First-principles data

face-centered cubic zirconium by MEAM (force field) → structural energy difference ΔE relative to the hcp phase 54.64 meV per atom
AgTe<sub>2</sub>Se (I4/mmm), -4.5% uniaxial deformation along [001], cell otherwise fixed by SevenNet-l3i5 (machine-learned potential) → energy relative to the unstrained structure 18.72 meV per atom, uniaxial stress σ (positive in tension) -5.301 GPa
CrVSe<sub>2</sub>Te<sub>2</sub> (P-6m2) by rev-vdW-DF2 → lattice parameter a 3.362 Å, cell parameter along the c axis 13.30 Å, crystal density 6.584 g/cm^3, mean nearest-neighbour distance 2.570 Å, shortest Se–X distance (X in the first shell) 2.469 Å, maximum first-shell bond length around selenium 2.469 Å
RuNiAl<sub>4</sub> (I4/mmm), under biaxial strain of -0.5% in the (001) plane by PBEsol → volume 15.7 Å^3/atom
Co<sub>2</sub>Ni<sub>2</sub>TiGe (P3m1), pressurized to 5 GPa by PET-MAD-S 1.6 (machine-learned potential) → volume 11.1 Å^3/atom
La2CuTiO6 (P4/mmm), at 6 GPa by PET-OMat-S (machine-learned potential) → volume 11.8 Å^3/atom
SnSi3 (R3m), -3% uniaxial strain along [0001] by PBEsol0 → computed bandgap energy 1.28 eV
Sc<sub>2</sub>GaN<sub>3</sub> (P4/mmm) by PET-MAD-S 1.6 (machine-learned potential) → E<sub>form</sub> -1.50 eV per atom